1. Al1 Ca1 Pt3 Zn1 (P2/m): DFT (r2SCAN) average distance from the Pt site to the atoms in its nearest-neighbour shell 2.833 Å